First-principles data

Formula; Space group; Case; Method; Remark; Result
osbornite (NTi); -; (001) face, 18.9 Å thick film; GGA-PBE; -; electronic density of states near the Fermi level (within about 0.2 eV) 0.390 states/eV per atom
NTa2; P-3m1; (10-10) face, 13.4 Å thick film; GGA-PBEsol; -; electronic density of states near the Fermi level (within about 0.2 eV) 0.568 states/eV per atom
NaTl-type LiZn; Fd-3m; (111) face, 7.0 Å thick film; LDA; doubtful; electronic density of states near the Fermi level (within about 0.2 eV) 0.489 states/eV per atom
MnFePtGa; F-43m; (110) surface, 6.3 Å film; GGA-PBEsol; -; "electronic density of states near the Fermi level (within about 0.2 eV) 1.173 states/eV per atom; spin polarization near the Fermi level -60.77 %; largest local spin magnetic moment μ_spin 3.863 μB"
rhombohedral Sb; R-3m; (0001) surface, 11.1 Å film; LDA; doubtful; electronic density of states near the Fermi level (within about 0.2 eV) 0.079 states/eV per atom
AlCu; R-3m; (11-20) face, 7.0 Å thick film; LDA; -; electronic density of states near the Fermi level (within about 0.2 eV) 0.331 states/eV per atom
Au; -; (111) slab, ≈12 Å thick, Au → Pd substitution at the outermost Au sites; GGA-PBE; doubtful; electronic density of states near the Fermi level (within about 0.2 eV) 0.578 states/eV per atom
Al2Cu; -; (100) film, about 9 Å thick, with Co for the outermost Al; GGA-PBE; -; "electronic density of states near the Fermi level (within about 0.2 eV) 0.684 states/eV per atom; largest local spin magnetic moment μ_spin 0.577 μB"